Simulation summary

Q: What does LAK ΔSCF on r²SCAN geometries give for an O atom (of a hydroxyl; neighbours Ga at 1.87 Å (which has 5 O), Ga at 1.98 Å (5 O); H at 0.964 Å; 0.96 Å from the defect) at interstitial H (charge +1; as a hydroxyl; nearest metals Ga at 2.5 Å, Ga at 2.5 Å, Ga at 2.8 Å, Ga at 2.8 Å and In at 3.0 Å) in amorphous In-Ga-Zn-O (In:Ga:Zn = 1:4:1) (remark: a learned potential made the glass; without the cell's charged background, about 0.2 eV higher per unit of positive charge)?
A: The ΔBE(O 1s) relative to the O mean in the defect-free film is 1.56 eV.